Calculated properties

Within DFT-HSE06, the Pd-Sn compound Pd2Sn3 (#164) (keeping the Pd2In3 lattice) is found to have a density of electronic states g(E) within roughly 0.2 eV on either side of the Fermi level of 0.365 states/eV per atom.
SrCa3Au4 (P3m1) was studied in DFT (LDA), where its density of electronic states g(E) within roughly 0.2 eV on either side of the Fermi level equals 0.489 states/eV per atom.
Within HSEsol, V2C (vanadium carbide) (#164) is found to have a density of electronic states g(E) within roughly 0.2 eV on either side of the Fermi level of 0.301 states/eV per atom.
the Mo-Ag-Co compound MoAg2Co (#63) was studied in DFT-PBEsol, where its density of electronic states g(E) within roughly 0.2 eV on either side of the Fermi level equals 1.124 states/eV per atom.
Within LAK, cubic Laves phase Co2Zr (under biaxial strain of +0.5% in the (001) plane) is found to have a density of electronic states g(E) within roughly 0.2 eV on either side of the Fermi level of 1.234 states/eV per atom.
Within DFT (LDA), NbSSe (#156) is found to have a density of electronic states g(E) within roughly 0.2 eV on either side of the Fermi level of 0.961 states/eV per atom.
Ni3Zn2Sn (P-3m1) (+1.2% shear strain between [11-20] and [0001]) was studied in DFT (LDA), where its density of electronic states g(E) within roughly 0.2 eV on either side of the Fermi level equals 0.505 states/eV per atom.
the Cu-Co-Sn compound CuCo2Sn2 (#51) (under biaxial strain of +1.6% in the (100) plane, other dimensions fixed) was studied in TASK, where its density of electronic states g(E) within roughly 0.2 eV on either side of the Fermi level equals 0.589 states/eV per atom, its DOS spin polarization near EF equals -43.42 % and its maximum atom-resolved spin moment equals 1.138 μ_B.
Ti6AlSnC2 (titanium aluminum tin carbide) (#225) was studied in optB88-vdW, where its density of electronic states g(E) within roughly 0.2 eV on either side of the Fermi level equals 0.742 states/eV per atom.
the Y-Sc-Sn compound YSc2Sn4 (#71) was studied in DFT-r2SCAN, where its density of electronic states g(E) within roughly 0.2 eV on either side of the Fermi level equals 0.490 states/eV per atom.
Within SCAN, the Pd-Cu-Ga compound Pd2CuGa (#123) (under biaxial strain of +0.8% in the (001) plane) is found to have a density of electronic states g(E) within roughly 0.2 eV on either side of the Fermi level of 0.189 states/eV per atom and a mean Fermi speed of 6.489 10⁵ m/s.
the Co-Ir-Pt compound CoIrPt4 (#65) was studied in LAK, where its density of electronic states g(E) within roughly 0.2 eV on either side of the Fermi level equals 0.867 states/eV per atom, its DOS spin polarization near EF equals -9.32 % and its maximum atom-resolved spin moment equals 2.428 μ_B.